Calculations on the La(Hf)–Sc(Hf) complex in monoclinic hafnia (P21/c, #14) (charge -1, spin 1/2, about C1 symmetry, nucleus: Hf with 7 O at 2.05 to 2.22 Å, 3.05 Å from the atom with the most spin) with DD-PBE0 on HSE06 geometries (remark: this charge is never the stable one; the isotropic part lacks core polarization) yield a Hf-177 isotropic HFCC of -8.01 MHz and a ¹⁷⁷Hf anisotropic hyperfine parameter b (A∥ = a + 2b) of -0.38 MHz.